Computed values

According to r²SCAN, Rb4K2AsBi [P3m1, trigonal] has an enthalpy of mixing ΔH_mix from the P-6m2 end members K6AsBi and Rb6AsBi of 12.41 meV per atom.